DFT results

When neutral antisite Mn on the vanadium sublattice in YMnVSi2 (I-4m2) (25-atom cell) is calculated with PBEsol+DMFT, the largest local d moment surviving at long times in the paramagnet is 2.869 Bohr magnetons and the largest instantaneous d-shell moment m_inst is 3.179 Bohr magnetons.

We ran DFT (r2SCAN) on the (110) RbKAuAs surface (Ama2) (12.1 Å film) (remark: doubtful: it includes the strain energy of another functional's geometry) and found that its surface energy σ is 0.54 J m-2.

We ran hybrid DFT (HSE06) on the (010) CsHS2O7 surface (P-1) (7.6 Å film) and found that its valence band maximum below the vacuum level is 8.99 eV.

We ran hybrid DFT (HSE06) on a Ge atom occupying a Mn lattice site in MnGa4 (R-3m) (1 in 6) and found that its N(E) within ~0.4 eV of EF is 0.282 states/eV per atom, its spin polarization near EF is 3.09 %, its M_tot per cell is 2.16 Bohr magnetons and its largest local spin magnetic moment μ_spin is 2.940 Bohr magnetons.

We ran DFT-PBEsol on a slab cut parallel to the (001) plane of InI2 (about 11 Å thick, with Cl for the outermost I) and found that its mean distance to the closest neighbouring atom is 2.710 Å, its separation of the outermost nuclei along the surface normal is 9.163 Å and its separation between a replacement atom and the closest atom in the rest of the thin film is 2.391 Å.

When Hf2NiAg3 (P4mm) is calculated with DFT (LDA), the magnetic moment is 0.00 μB per atom.

We ran hybrid DFT (HSE06) on a neutral O vacancy (site 3 of 3) in NaSrTa2O6 (Cmmm) (30-atom cell, from the pure elements) (remark: doubtful: it includes the strain energy of another functional's geometry) and found that its formation energy is 6.67 eV.

When the (100) WVO4 surface (Pmn21) (7.0 Å film) is calculated with DFT-PBEsol (remark: doubtful), the computed band gap Eg is 0.00 eV.

When a Ta atom occupying a Hf lattice site in Hf2Ge (I4/mcm) (1 in 16) is calculated with rev-vdW-DF2, the N(E) within ~0.4 eV of EF is 0.425 states/eV per atom.

We ran DFT (r2SCAN) on a neutral Sc monovacancy (site 3 of 3) in Sc4TeSe3 (Pmmm) (32-atom cell) and found that its N(E) within ~0.4 eV of EF is 0.596 states/eV per atom.

When a neutral F interstitial in RaFeTeO6 (P312) (27-atom cell) is calculated with hybrid DFT (HSE06), the computed maximum gap around the Fermi energy is 1.874 eV, the computed E_gap (HOMO-LUMO) is 0.000 eV, the M_tot per cell is 7 Bohr magnetons and the largest local spin magnetic moment μ_spin is 2.206 Bohr magnetons.

When Au12InSi (R-3) is calculated with DFT-PBEsol, the density is 17.18 g/cm3, the mean distance to the closest neighbouring atom is 2.642 Å, the lattice constant a is 11.86 Å, the cell length c is 5.965 Å, the average bond length from Si to its 8 closest atoms is 2.605 Å and the average bond length from In to its 8 closest atoms is 2.908 Å.

We ran PBEsol+DMFT on MnB2GeO6 (R-3) and found that its largest local d moment surviving at long times in the paramagnet is 4.876 Bohr magnetons and its largest instantaneous d-shell moment m_inst is 4.888 Bohr magnetons.

We ran DFT (r2SCAN) on the (010) surface of In3GaPSb3 (Cm) (4.4 Å film) and found that its valence band maximum below the vacuum level is 5.14 eV.

We ran SevenNet-l3i5 (machine-learned potential) on a Fe atom occupying a W lattice site in WAl5 (P6322) (1 in 6) and found that its ΔE_sub is 0.63 eV.

We ran HISS on the (100) HfNb2CN2 surface (I4mm) (9.4 Å film) (remark: doubtful: it includes the strain energy of another functional's geometry) and found that its surface energy σ is 3.03 J m-2.

We ran MS-PBEl on CrIr5 (P4/mmm) and found that its N(E) within ~0.4 eV of EF is 0.904 states/eV per atom.

We ran DFT (r2SCAN) on a neutral Ag monovacancy (site 3 of 3) in Ba2Ag4SnGe3 (P-4m2) (40-atom cell) and found that its N(E) within ~0.4 eV of EF is 0.478 states/eV per atom.

We ran DFT (r2SCAN) on V2MoFe (P4/mmm) and found that its N(E) within ~0.4 eV of EF is 0.713 states/eV per atom.

When In2Al4P5As (P3m1) is calculated with DFT-PBEsol, the E_f is -0.41 eV/atom.

We ran DFT-PBEsol on Zr2VCN2 (Imm2) and found that its N(E) within ~0.2 eV of EF is 0.495 states/eV per atom.

When a (110) film of IrIn2 (about 9 Å thick, with Zn for the outermost In) is calculated with hybrid DFT (HSE06) (remark: doubtful), the N(E) within ~0.2 eV of EF is 0.400 states/eV per atom.

When a Si atom occupying a N lattice site (6-fold site) in ZnWN2 (P63mc) (25% Si) is calculated with hybrid DFT (HSE06), the N(E) within ~0.4 eV of EF is 0.255 states/eV per atom.

When Ti2CuPtAl4 (P4/mmm) is calculated with mTASK (remark: doubtful: the average over energy may be far from the value at the Fermi level itself, and can even change the other way), the N(E) within ~0.4 eV of EF is 0.369 states/eV per atom.

We ran HISS on the (010) PbSnSTe surface (Cm) (8.6 Å film) and found that its computed direct band gap is 1.597 eV.

We ran HISS+SOC on the (010) surface of Ga4AlP4Sb (Cm) (7.9 Å film) and found that its computed direct band gap is 2.249 eV.

We ran HISS on Fe2Sc4Si3Ge (Cm) and found that its N(E) within ~0.4 eV of EF is 0.238 states/eV per atom.

We ran DFT (LDA) on an In atom occupying a Mg lattice site in MgY4AuZn2 (R-3m) (1 in 4) and found that its N(E) within ~0.4 eV of EF is 0.873 states/eV per atom.

When the (10-10) Sc4CoPd2Zn surface (R-3m) (6.6 Å film) is calculated with DFT-PBEsol, the vacuum work function is 3.43 eV.

When Zr2PdGe2 (P4/mbm) is calculated with DFT-PBEsol, the E_f is -0.87 eV/atom.

When a Ga atom occupying a Zn lattice site (site 1 of 5) in CuZn15 (P-6m2) (1 in 45) is calculated with DFT (r2SCAN) (remark: doubtful), the ΔE_sub is 0.43 eV.

We ran DFT (r2SCAN) on a neutral Ag monovacancy in ScAgTe2 (R3m) (28-atom cell) and found that its mean outward relaxation of the nearest neighbours around the defect is -0.032 Å and its maximum host-atom displacement is 0.081 Å.